Ta$_{3}$N$_{5}$ (No. 63), La substituting for Ta (La$_{\mathrm{Ta}}$), 8f site at (0, 0.13, 0.56), in equilibrium with the host's decomposition products by r2SCAN with HSE06 band edges -> midgap formation energy 3.93 eV